Compound  Symmetry  Method  Remark  ΔHf [eV per atom]
hexagonal HfRe2  P63/mmc  DFT-r2SCAN  doubtful: it includes the strain energy of another functional's geometry  -0.44
cubic Ba2NbO6Ti  Fm-3m  DFT-PBEsol  -  -3.12
AuCuSnBi  Pmm2  DFT-PBEsol  doubtful: it includes the strain energy of another functional's geometry  -0.03
monoclinic Al6As2PSb3  Pm  TPSS  doubtful: it includes the strain energy of another functional's geometry  -0.30